## Ta2RuCo5 [Cmmm]
LDA results
N(E) within ~0.4 eV of E_F: 1.151 states/eV per atom

## MgLaPd2Ga [I-4m2]
SOGGA results
N(E) within ~0.4 eV of E_F: 0.590 states/eV per atom

## Nb2Mn3Al [P63/mmc], (10-10) surface, 4.2 Å film
HSE06 results
net spin moment: 1.6 μB/atom

## CaMg5La4(101) surface [P4/mmm], 15.4 Å film
r2SCAN results
nearest-neighbor distance averaged over all atoms: 3.403 angstrom
geometric slab thickness excluding atomic radii: 14.83 angstrom
shortest interatomic distance d_min: 3.346 angstrom

## HfPd [Cmcm]
r2SCAN results
N(E) within ~0.4 eV of E_F: 0.599 states/eV per atom

## Pb4S2SeTe [R-3m], (10-10) surface, 3.7 Å film
HSE06 results
calculated band gap E_g: 1.1 eV

## Mg2Zn4Se2S3Te [Cm]
MACE-MPA-0 (machine-learned potential) results
polycrystalline shear wave velocity: 2.334 km/s
Debye temperature from elastic constants: 269.8 K

## Li4OBr2(100) surface [I4/mmm], 9.7 Å film
HSE12s results
calculated band gap E_g: 5.2 eV

## SrRhGa3(100) surface [I4mm], 10.8 Å film
HSE06 results
N(E) within ~0.2 eV of E_F: 0.412 states/eV per atom

## Ta2W, (001)-oriented slab, about 10 Å thick
vdW-DF3-opt2 results
N(E) within ~0.2 eV of E_F: 0.887 states/eV per atom

## LaY4Al2 [R-3m], (10-11) surface, 13.5 Å film
SevenNet-l3i5 (machine-learned potential) results
surface energy σ: 0.5 J/m²

## Sr3Zn2Sn4 [C2/m], Sb incorporated on the Sn sublattice (SbSn) (3-fold site), 1 in 12
PET-OMat-S (machine-learned potential) results
substitutional energy: -0.1 eV

## InAl7P4As4 [Pm], neutral As on the Al site (AsAl) (site 7 of 7), 32-atom cell, from the pure elements
WC results
remark: doubtful: it includes the strain energy of another functional's geometry
defect formation enthalpy ΔH_f: 2.3 eV

## ordered Mg0.75Zn0.25O(100) surface [P4/nmm], 6.0 Å film
HSE06 results
conduction band minimum below the vacuum level: 2.7 eV

## FeTaO4 [C2/m]
r2SCAN results
maximum spin magnetic moment on a single atom: 4.149 μ_B
median optical transition energy: 6.578 eV
measured: FeTaO4 (P42/mnm): ordered moment 2.96 μB (for Fe, 77 K)

## NaTlO [Pmmn], Mn incorporated on the Tl sublattice (MnTl), 1 in 8
TASK results
net magnetic moment of the simulation cell (spin only): 6 μ_B
maximum spin magnetic moment on a single atom: 4.466 μ_B

## ZnAg11Nb4S16 [I-42m]
PBEsol results
maximum spin magnetic moment on a single atom: 0.226 μ_B

## PZT 50/50 [R3m], Sb incorporated on the Pb sublattice (SbPb) (site 2 of 2), 1 in 8
r²SCAN+rVV10 results
substitutional energy: 2.2 eV

## Ti2MnS6 [C2/m]
r²SCAN+rVV10 results
formation energy from the elements: -1.3 eV per atom

## Ba2RuFeO6 [Fm-3m]
TM results
remark: not the ground state
N(E) within ~0.4 eV of E_F: 0.448 states/eV per atom
spin polarization ratio near the Fermi energy: 58.25 %
maximum spin magnetic moment on a single atom: 3.728 μ_B

## two-layer pseudowollastonite (CaSiO3) [C2/c], V substituting for Si (site 1 of 2), 1 in 6
PBEsol results
remark: doubtful
calculated maximum bandgap in the neighbourhood of the Fermi energy: 2.904 eV

## Ta5Nb2Co6(10-11) surface [R-3m], 12.6 Å film
PBEsol results
N(E) within ~0.2 eV of E_F: 1.226 states/eV per atom

## Sn3PtS8 [P2/m], 2D sheet, 2 layers
MS-PBEl results
calculated band gap E_g: 2.0 eV

## silver sulphite(001) surface [P21/c], 14.1 Å film
HSE12 results
calculated band gap E_g: 4.1 eV
measured: bulk Ag2SO3 (P21/c): optical gap 3.31 eV (powder, UV-vis diffuse reflectance)

## CaInGe [P63/mmc]
PBEsol results
formation energy from the elements: -0.5 eV per atom

## TaMoB(001) surface [Cmcm], 7.9 Å film
rev-vdW-DF2 results
remark: doubtful: it includes the strain energy of another functional's geometry
surface energy σ: 3.9 J/m²

## Ti2Ir [I4/mmm]
PET-OMat-S (machine-learned potential) results
formation energy from the elements: -0.7 eV per atom

## La6IrP2Se3 [P-1], neutral interstitial H atom (H_i), 36-atom cell
HISS results
N(E) within ~0.4 eV of E_F: 0.395 states/eV per atom

## CuSnSb(110) surface [F-43m], 9.1 Å film
WC results
work function Φ: 4.5 eV

## Y5Sc4Rh4 [I4/m]
r2SCAN results
N(E) within ~0.4 eV of E_F: 0.938 states/eV per atom

## V5Al2(001) surface [C2/m], 6.6 Å film
r2SCAN results
surface energy σ: 2.6 J/m²

## La3NOS2 [C2/m]
MACE-MPA-0 (machine-learned potential) results
lowest ω_opt(Γ) (< 0 if imaginary): 61.20 1/cm